Neutral Li at an interstitial site in IrInO4 (space group P21/c, #14) (24-atom supercell, elemental reference states) was studied in DFT (PBEsol), where its defect formation enthalpy ΔH_f equals -2.2 eV.
Within PET-OMat-S (machine-learned potential), a neutral vacant F site in LuF3 (space group Pm-3m, #221) (32-site supercell, μ_Lu at the Lu-rich limit) is found to have a defect formation enthalpy ΔH_f of 1.1 eV.
Within DFT (LDA), a neutral Ca antisite on the Cu site (site 1 of 3) in Ca2Cu4GaSi3 (space group P-4m2, #115) (30-atom supercell, elemental reference states) (remark: doubtful: it includes the strain energy of another functional's geometry) is found to have a defect formation enthalpy ΔH_f of 1.4 eV.
Within hybrid DFT (HSE06), a neutral vacant N site (site 2 of 3) in InAl2N3 (space group Cc, #9) (36-atom supercell, elemental reference states) (remark: doubtful: it includes the strain energy of another functional's geometry) is found to have a defect formation enthalpy ΔH_f of 4.5 eV.
A neutral Mg interstitial in Mg2Sc2Cu (space group I4/mmm, #139) (25-atom supercell, elemental reference states) was studied in SCAN+rVV10 (remark: doubtful: it includes the strain energy of another functional's geometry), where its defect formation enthalpy ΔH_f equals 1.9 eV.
Within MS1, a neutral Al antisite on the Nb site in NbMnFeAl (space group F-43m, #216) (32-atom supercell, elemental reference states) (remark: doubtful: it includes the strain energy of another functional's geometry) is found to have a defect formation enthalpy ΔH_f of -0.5 eV.
Within DFT (PBEsol), a neutral Si antisite on the P site in Ca2Cu4Si3P (space group P4mm, #99) (40-atom supercell, elemental reference states) is found to have a defect formation enthalpy ΔH_f of 0.7 eV.
Within DFT (r2SCAN), a neutral vacant Ta site in Ta2VFe3 (space group P63/mmc, #194) (36-atom supercell, elemental reference states) (remark: doubtful) is found to have a defect formation enthalpy ΔH_f of 4.1 eV.